We ran B3LYP on α-trimagnesium diantimonide and found that its calculated smallest direct gap is 2.255 eV. When Ca₃SnF₂ in Cmcm (+1.6% biaxial strain in the (001) plane, other dimensions held) is calculated with PBE0+SOC, the calculated smallest direct gap is 2.033 eV. When Ga3Al2AsSb4 in Imm2 (+1.5% uniaxial strain along [010], other dimensions held) is calculated with hybrid DFT (HSE06), the calculated smallest direct gap is 0.867 eV, the energy relative to the unstrained cell is 2.111 meV/atom and the uniaxial stress, positive in tension is 1.599 GPa. We ran hybrid DFT (HSE06) on Cs₂K₂OAt₂ in I4/mmm (on the lattice of Cs2Rb2OAt2) and found that its calculated smallest direct gap is 2.162 eV. When Rb₂Cu₂HfS₄ in C222 is calculated with DFT (r2SCAN), the calculated smallest direct gap is 2.605 eV. We ran optPBE-vdW on Pb₂SnS₂Se in P3m1 and found that its calculated smallest direct gap is 0.324 eV. When Ga₉NAs₈ in P31m is calculated with hybrid DFT (HSE06), the calculated smallest direct gap is 0.405 eV. When Zn4SSe3 in I-42m is calculated with MGGAC, the calculated smallest direct gap is 2.814 eV.